Computed values

HSEsol predicts that the neutral point defect V_F in PtAgF6 (space group R-3, rhombohedral) (supercell of 32 atoms) has an electronic density of states near the Fermi level (within about 0.4 eV) of 0.499 states/eV per atom.

vdW-DF3-opt1 predicts that SnPt2STe4Se (space group Cm, monoclinic) has an electronic density of states near the Fermi level (within about 0.4 eV) of 0.335 states/eV per atom.

BEEF-vdW predicts that Al substituting for Zn in Cu4Zn3 (space group R-3) (1 in 12) has an electronic density of states near the Fermi level (within about 0.4 eV) of 0.260 states/eV per atom.

PBEsol gives FePtCu (space group Imm2) an electronic density of states near the Fermi level (within about 0.4 eV) of 0.620 states/eV per atom, a spin polarisation near the Fermi level of -44.15 % and a highest spin magnetic moment among all atomic sites of 2.908 μ_B.

HSE06+D3(BJ) predicts that the neutral point defect Ta_i in HfTaSSe3 (space group P3m1, trigonal) (supercell of 24 atoms) has an electronic density of states near the Fermi level (within about 0.4 eV) of 0.349 states/eV per atom.

HSE06 gives Ti5Ru8Al3 (space group P2/m, monoclinic) an electronic density of states near the Fermi level (within about 0.4 eV) of 0.286 states/eV per atom.

PBEsol predicts that Ge substituting for Sb (next to 1 Al and 3 In) in InAl5P4Sb2 (space group P3m1) (1 in 6) has an electronic density of states near the Fermi level (within about 0.4 eV) of 0.080 states/eV per atom.

rev-vdW-DF2 gives the point defect Pb_In (site 2 of 2) in Y9In3N2 (space group P-3m1, trigonal) (1/6 substitution) an electronic density of states near the Fermi level (within about 0.4 eV) of 0.726 states/eV per atom.

r²SCAN+rVV10 gives the point defect Si_S (site 3 of 3) in Ta2PdS6 (space group C2/m, monoclinic) (1/18 substitution) an electronic density of states near the Fermi level (within about 0.4 eV) of 0.212 states/eV per atom.

LDA gives a neutral Zr-on-Sb antisite (9-fold site) in Zr2GaSb3 (space group P-4m2) (24-atom cell) an electronic density of states near the Fermi level (within about 0.4 eV) of 0.561 states/eV per atom.

HSEsol predicts that the point defect Y_Ba (8-fold site) in Ba3Zn2Sn2 (space group C2/m, monoclinic) (1/12 substitution) has an electronic density of states near the Fermi level (within about 0.4 eV) of 0.497 states/eV per atom.

r2SCAN gives the neutral point defect V_Ni (next to 7 Cu, 1 Ni and 4 Pt) in Pt4Ni3Cu9 (space group Amm2, orthorhombic) (supercell of 32 atoms) an electronic density of states near the Fermi level (within about 0.4 eV) of 0.589 states/eV per atom, a spin polarisation near the Fermi level of -32.77 %, a total spin magnetic moment of the cell of 5.333 μ_B and a highest spin magnetic moment among all atomic sites of 0.888 μ_B.

HSE06 predicts that CaZn2Al2 (space group I4/mmm) has an electronic density of states near the Fermi level (within about 0.4 eV) of 0.292 states/eV per atom, an isotropic shear modulus μ (Hill approximation) of 32.98 GPa, an E_Hill of 84.16 GPa, a Poisson's ratio (Voigt–Reuss–Hill average) of 0.276, a polycrystalline P-wave velocity of 5.277 km/s and an aggregate shear-wave velocity V_S of 2.936 km/s.

HSE06 gives BaSrPtZn (space group R3m, rhombohedral) an electronic density of states near the Fermi level (within about 0.4 eV) of 0.587 states/eV per atom.

PBEsol gives MgNiP (space group P63/mmc, hexagonal) an electronic density of states near the Fermi level (within about 0.4 eV) of 0.472 states/eV per atom.

PBEsol+D3(BJ) gives a neutral S-on-Sn antisite in SrSnS2F (space group P4/nmm) (40-atom cell) an electronic density of states near the Fermi level (within about 0.4 eV) of 0.232 states/eV per atom.